Sc3Sn [Pm-3m]
functional: PET-MAD-S 1.6 (machine-learned potential)
bulk modulus: 66 GPa

Ru₂CoNi [R3̄m]
functional: MACE-MPA-0 (machine-learned potential)
bulk modulus: 243 GPa

TiAu2Cu [P4/mmm]
functional: PET-OMat-S (machine-learned potential)
bulk modulus: 139 GPa

TiNb₄Mo₅ [P4/mmm]
functional: PET-OMAD-S (machine-learned potential)
bulk modulus: 191 GPa

FeCoPt4Ni2 [I4/mmm]
functional: EAM (force field)
bulk modulus: 218 GPa

YPt2Cu [I4/mmm]
functional: MACE-MPA-0 (machine-learned potential)
bulk modulus: 143 GPa

tetragonal SrCuO₂
functional: r2SCAN
bulk modulus: 124 GPa

Mg₃Te₂Se [Immm]
functional: HSE06
bulk modulus: 54 GPa